DFT results

r2SCAN run on pyrite-type PtO2, (0 0 1) surface, 4.9 Å film finished: mean distance to the closest neighbouring atom = 1.890 Å, z_max − z_min of the slab's atomic positions = 4.410 Å, minimum nearest-neighbour distance = 1.889 Å
r2SCAN run on Cu1 In1 Mg4 (C2/c, #15), (1 0 0) surface, 7.6 Å film finished: mean distance to the closest neighbouring atom = 2.755 Å, z_max − z_min of the slab's atomic positions = 6.037 Å, minimum nearest-neighbour distance = 2.631 Å
HSE06 run on CdZn2SeTe2 (I-4m2), (100) surface, 4.3 Å film finished: mean distance to the closest neighbouring atom = 2.528 Å, z_max − z_min of the slab's atomic positions = 3.048 Å, minimum nearest-neighbour distance = 2.376 Å
r2SCAN run on Ge2 Pd7 Sn1 (I4/mmm, #139), (1 0 0) surface, 4.0 Å film finished: mean distance to the closest neighbouring atom = 2.534 Å, z_max − z_min of the slab's atomic positions = 2.248 Å, minimum nearest-neighbour distance = 2.460 Å